lithium gold antimonide LiAuSb in No. 216, (211) face, alt. termination
functional: DFT (r2SCAN)
surface energy σ: 0.41 J/m2

zinc antimonide ZnSb2 in No. 15, (110) face
functional: DFT (r2SCAN)
surface energy σ: 0.45 J/m2

lead mercury selenide PbHgSe2 in No. 156, (01-12) face
functional: r2SCAN+rVV10
surface energy σ: 0.38 J/m2

Nb4SnTe in P4mm, (001) surface
functional: r2SCAN+rVV10
surface energy σ: 0.43 J/m2

magnesium tungsten molybdenum nitride Mg2WMoN4 in No. 187, (0001) face
functional: DFT (r2SCAN)
remark: may be polar
surface energy σ: 3.68 J/m2

(110)-oriented double perovskite Cs2InSbCl6 surface
functional: r2SCAN+rVV10
surface energy σ: 0.20 J/m2

magnesium gallium aluminum oxide MgGaAlO4 in No. 91, (110) face
functional: DFT (r2SCAN)
surface energy σ: 1.50 J/m2

Mg2PbN in R-3m, (10-14) surface
functional: DFT (r2SCAN)
surface energy σ: 0.68 J/m2